Computed values

## hydroxylated monoclinic HfO2(-111), with 2.3 terminal OH and 2.3 bridging OH per nm², tetrakis(dimethylamido)hafnium adsorbed on a full inhibitor layer of (dimethylamino)trimethylsilane (bound by SiMe3(NMe2) + H* → SiC3H9* + C2H7N; 3.1 per nm²), less one molecule per cell,, 1.31 nm² cell, gas at 10 Pa
transition-state theory on rev-vdW-DF2//r2SCAN+rVV10 results
remark: not checked against measurements; the reference layer relaxed to a lower form; with estimated vibrations
log10 of the equilibrium fractional coverage by the intact molecule, ignoring reactions (250 °C): -10.6

## methyl-terminated amorphous SiO₂ with residual OH (2.8 Si-CH₃ and 1.4 OH per nm²), a model of SiOCH, dimethylamine adsorbed on a full inhibitor layer of (dimethylamino)trimethylsilane (bound by SiMe3(NMe2) + H* → SiC3H9* + C2H7N; 0.7 per nm²), surface cell area 1.45 nm², p = 10 Pa
transition-state theory on optB88-vdW//r2SCAN+rVV10 results
remark: r2SCAN+rVV10 missed its lab check on layers' densities and losses; one patch of a glass that a learned potential made; the slab may have a lower form
log10 of the equilibrium fractional coverage by the intact molecule, ignoring reactions (250 °C): -7.5

## H/O/TiN(111) with a full O layer on the next-layer N sites and an H:O ratio of 1:3, H sitting on O, tetrakis(tert-butoxo)hafnium adsorbed, surface cell area 1.62 nm², p = 10 Pa
transition-state theory on r2SCAN+rVV10 results
remark: not checked against measurements; a lower, reacted state exists
log10 of the equilibrium fractional coverage by the intact molecule, ignoring reactions (250 °C): -6.1

## clean W(110) surface, tetrakis(dimethylamido)hafnium adsorbed on a full inhibitor layer of (dimethylamino)dimethyl(octyl)silane (bound by SiMe2(nOct)(NMe2) → SiC11H26N* + CH3*; 1.3 per nm²), surface cell area 1.48 nm², p = 10 Pa
transition-state theory on r2SCAN+rVV10 results
remark: not checked against measurements; with estimated vibrations
log10 of the equilibrium fractional coverage by the intact molecule, ignoring reactions (250 °C): -8.8